Simulation summary

Task: estimate the ωB97M-V/SMD//B3LYP-D4 result for the first transition state in the aqueous cleavage of the Zr-N bond of ZrF3-NHZr(OH)3 (a cluster model of the oxidised surface of a nitride of Zr) by HCl (3 further explicit waters, etchant at 1 mol/L, its parts already together, a path on which the metal first binds the new group; at this point: Zr-Cl forms).
Answer: WBI of the Zr–N bond to the leaving group 0.45, IAO charge on the central Zr atom 1.88 e, q_IAO(leaving N) -0.97 e and bond order (Wiberg) of the nascent Zr–Cl bond 0.11

Q: What does ωB97M-V/SMD//B3LYP-D4 give for the first transition state in the aqueous cleavage of the Zr-N bond of Zr(OH)3-NHZr(OH)3 (a cluster model of the oxidised surface of a nitride of Zr) by HF2⁻ (3 further explicit waters, etchant at 1 mol/L, a path on which the metal first binds the new group; at this point: Zr-F forms)?
A: The WBI of the Zr–N bond to the leaving group is 0.47, the IAO charge on the central Zr atom is 1.77 e, the q_IAO(leaving N) is -0.97 e and the bond order (Wiberg) of the nascent Zr–F bond is 0.07.